Simulation summary

| Formula | Symmetry | Functional | Density of states within about 0.2 eV of the Fermi level [states/eV per atom] |
|---|---|---|---|
| MgAu2Zn6 | C2/m | MS-B86bl | 0.268 |